With LDA, we obtain for LuAlC in P2_1/m a mean density of states in a window of roughly ±0.4 eV centred on E_F of 0.142 states/eV per atom.

With optB88-vdW, we obtain for Bi substituting for Zr (site 1 of 4) in HfZr4Se7Te3 in P3m1 (25% Bi) a mean density of states in a window of roughly ±0.4 eV centred on E_F of 0.293 states/eV per atom.

With AM05, we obtain for YIn7P8 in P4/mmm (far pair) a mean density of states in a window of roughly ±0.4 eV centred on E_F of 0.478 states/eV per atom.

With r2SCAN, we obtain for a neutral S-site vacancy in Sc2TeS in R3m (28-atom cell) a mean density of states in a window of roughly ±0.4 eV centred on E_F of 0.463 states/eV per atom.

With r2SCAN, we obtain for H replacing O (next to 2 Nb and 1 V) in VNbO4 in P-42_1m (6.25% H) a mean density of states in a window of roughly ±0.4 eV centred on E_F of 0.214 states/eV per atom, a spin polarisation near the Fermi level of 96.67 %, a total magnetic moment per cell of 9 Bohr magnetons and a maximum local spin moment of 2.015 Bohr magnetons.

With r2SCAN, we obtain for a neutral Mg-site vacancy (next to 6 Al, 1 Ba and 7 Mg) in BaMg7Al5 in Cm (26-atom cell) a mean density of states in a window of roughly ±0.4 eV centred on E_F of 0.401 states/eV per atom.

With LDA, we obtain for Sb replacing Te (next to 3 Pb and 3 Sn) in Pb3Sn2HgTe6 in P-1 (1 in 18) a mean density of states in a window of roughly ±0.4 eV centred on E_F of 0.309 states/eV per atom.

Calculations on C replacing N (next to 6 Sc) in ZrSc3N4 in Pm-3m (1 in 16) with rVV10 (remark: doubtful) yield a mean density of states in a window of roughly ±0.4 eV centred on E_F of 0.144 states/eV per atom.

Calculations on Pb4SeS2 in C2/m with LDA yield a mean density of states in a window of roughly ±0.4 eV centred on E_F of 0.342 states/eV per atom.

Calculations on CoGe2 in Fm-3m with r2SCAN yield a mean density of states in a window of roughly ±0.4 eV centred on E_F of 0.477 states/eV per atom.

With HSE12s, we obtain for Y2RuIn3 in P6_3/mmc a mean density of states in a window of roughly ±0.4 eV centred on E_F of 0.418 states/eV per atom.

With r2SCAN, we obtain for a neutral Ge-site vacancy (site 9 of 14) in SnGe7 in Pm (32-atom cell) (remark: doubtful: a label or description may not fit the structure that was computed) a mean density of states in a window of roughly ±0.4 eV centred on E_F of 0.168 states/eV per atom.

Calculations on a neutral Pu vacancy (4-fold site) in Pu3Al in P4mm (32-atom cell) with SOGGA yield a mean density of states in a window of roughly ±0.4 eV centred on E_F of 2.467 states/eV per atom, a spin polarisation near the Fermi level of 2.98 %, a total magnetic moment per cell of 6.235 Bohr magnetons and a maximum local spin moment of 4.819 Bohr magnetons.

Calculations on In replacing Zn in HfPd9Zn2 in P4/mmm (1 in 4) with LDA yield a mean density of states in a window of roughly ±0.4 eV centred on E_F of 0.771 states/eV per atom.

With r2SCAN, we obtain for AuAg2 in I4/mmm a mean density of states in a window of roughly ±0.4 eV centred on E_F of 0.268 states/eV per atom.

Calculations on a neutral C vacancy (site 3 of 5) in V2WTa2C5 in R3m (40-atom cell) with r2SCAN (remark: doubtful: the cells may differ in a second way, such as a distortion that only some of them made, so their differences needn't come from the stated change) yield a mean density of states in a window of roughly ±0.4 eV centred on E_F of 0.442 states/eV per atom.

With r2SCAN, we obtain for Zr4Mo4SiGe3 in Pm a mean density of states in a window of roughly ±0.4 eV centred on E_F of 0.439 states/eV per atom and a mixing enthalpy with respect to Pnma ZrMoSi and Pnma ZrMoGe of -0.931 meV per atom.

Calculations on BaIn4Sb2 in C2/m with LDA yield a mean density of states in a window of roughly ±0.4 eV centred on E_F of 0.336 states/eV per atom.

Calculations on Cl replacing O in Y5Ge3O in P6_3/mcm (1 in 4) with WC yield a mean density of states in a window of roughly ±0.4 eV centred on E_F of 0.489 states/eV per atom.

With r2SCAN, we obtain for a neutral Pt-site vacancy in PtAu2 in P-3m1 (27-atom cell) a mean density of states in a window of roughly ±0.4 eV centred on E_F of 0.467 states/eV per atom.

With WC, we obtain for PtPd2Ag3 in P-3m1 a mean density of states in a window of roughly ±0.4 eV centred on E_F of 0.689 states/eV per atom.

With HSE06, we obtain for a neutral V-on-Ti antisite in TiNbV4 in F-43m (24-atom cell) a mean density of states in a window of roughly ±0.4 eV centred on E_F of 1.348 states/eV per atom.

Calculations on BaSrMg2Si2 in P4mm with rSCAN yield a mean density of states in a window of roughly ±0.4 eV centred on E_F of 0.100 states/eV per atom.

With PBEsol, we obtain for a neutral Ru-on-Ti antisite (site 3 of 3) in Ti3Ta2NbRu6 in P4mm (24-atom cell) a mean density of states in a window of roughly ±0.4 eV centred on E_F of 0.887 states/eV per atom.

Calculations on a neutral Mo vacancy in ZrMoAl6 in P4/mmm (32-atom cell) with r2SCAN+D3(BJ) yield a mean density of states in a window of roughly ±0.4 eV centred on E_F of 0.250 states/eV per atom.

Calculations on a neutral Al-site vacancy (9-fold site) in Ca3Al4Sn2 in P31m (54-atom cell) with HSE06 yield a mean density of states in a window of roughly ±0.4 eV centred on E_F of 0.331 states/eV per atom.

Calculations on Cd replacing Pd in Au2PdSn in I-4m2 (1 in 8) with vdW-DF2 (remark: doubtful) yield a mean density of states in a window of roughly ±0.4 eV centred on E_F of 0.408 states/eV per atom.

With LDA, we obtain for L12 ZrAl3 in Pm-3m a mean density of states in a window of roughly ±0.4 eV centred on E_F of 0.452 states/eV per atom.

Calculations on a neutral Y-site vacancy (site 2 of 3) in Y5ZrSb6 in C2/m (36-atom cell) with v2-sregTM yield a mean density of states in a window of roughly ±0.4 eV centred on E_F of 0.241 states/eV per atom.

Calculations on WB2 in R-3m with rMS-RPBEl yield a mean density of states in a window of roughly ±0.4 eV centred on E_F of 0.153 states/eV per atom.

With PBEsol, we obtain for Cu3Si in Pmmn a mean density of states in a window of roughly ±0.4 eV centred on E_F of 0.263 states/eV per atom.

With r2SCAN, we obtain for B1 GaAs a mean density of states in a window of roughly ±0.4 eV centred on E_F of 0.494 states/eV per atom.